In2SeS in P-6m2 | HSE | calculated E_g (direct): 1.350 eV
PtSi3Sm in I4mm, -1.5% equibiaxial strain in (001) | GGA-PBE | a: 4.240 Å | c-axis lattice parameter: 9.864 Å | density: 8.047 g/cc | average nearest-neighbor distance ⟨d_NN⟩: 2.551 Å | shortest Sm nearest-neighbour distance: 3.130 Å | maximum first-shell Sm–neighbour separation r_max: 3.444 Å
ordered Cd0.75Zn0.25Se0.5Te0.5 in P3m1 | GGA-PBE | average volume per atom: 31.3 Å3/atom
ordered W0.5Mo0.5S2 in P-6m2, uniaxial strain ∥ [0001]: +3.6% | PBE+D3(BJ) (remark: without LO-TO splitting) | highest-frequency Γ mode without LO–TO splitting: 465 cm-1
HfZrO4 in Pc, +2.25% biaxial strain in the (010) plane | GGA-PBE | m_h* (harmonic average over directions): 1.843 m0 | strain energy E_s: 15.04 meV/atom | avg. in-plane stress (+ = tension): 9.520 GPa
Mg2O10Sn3Ti in Cm, +1.5% equibiaxial strain in (001) | MACE-MPA-0 (machine-learned potential) | strain energy E_s: 5.273 meV/atom | avg. in-plane stress (+ = tension): 4.210 GPa
SnMoTe4 in P2/m | rev-vdW-DF2 | heat of formation: -0.08 eV per atom
NbSe8W3 in P-6m2 | GFN1-xTB (tight binding) | elastic constant C33: 89.44 GPa | elastic constant C44: 9.94 GPa
KFeTe2 in C2/c, -1.5% biaxial strain in the (010) plane | GGA-PBE | largest atomic spin magnetic moment: 2.850 Bohr magnetons | strain energy E_s: 1.806 meV/atom | avg. in-plane stress (+ = tension): -0.594 GPa
Cs2I6Sn double perovskite | GGA-PBEsol | longitudinal wave speed c_L in a polycrystal: 1.938 km/s | transverse elastic wave velocity in the polycrystal: 1.043 km/s | Debye temperature from elastic constants: 99.05 K
Al5AsNP3 in Imm2 | GGA-PBEsol | isotropic shear modulus μ (Hill approximation): 48.39 GPa | Hill-averaged Young's modulus: 124.1 GPa | Poisson's ratio (Hill): 0.283 | theoretical Vickers hardness (H_v, empirical model): 7.306 GPa | longitudinal wave speed c_L in a polycrystal: 7.455 km/s
Al3As2P in P3m1 | PBE+D3(BJ) | calculated E_g (direct): 2.171 eV